BEEF-vdW predicts that Se substituting for S in Zr2PS2 [R-3m] (1 in 14) (remark: doubtful: it includes the strain energy of another functional's geometry) has a substitutional energy of 0.37 eV.
PBEsol predicts that cubic Co4AgSe8 [F-43m] has a lowest Γ-point phonon frequency excluding acoustic modes (imaginary reported as negative) of 81.31 cm⁻¹.
r2SCAN+SOC predicts that a neutral Ag-on-La antisite in La2Rh4AgAs3 [P-4m2] (30-atom cell, from the pure elements) (remark: doubtful: it includes the strain energy of another functional's geometry) has a formation enthalpy of 3.27 eV.
r2SCAN gives rhombohedral NaYTl2Cl6 (11-20) [R-3] (t_film = 15.0 Å) a VBM depth below vacuum of 7.14 eV.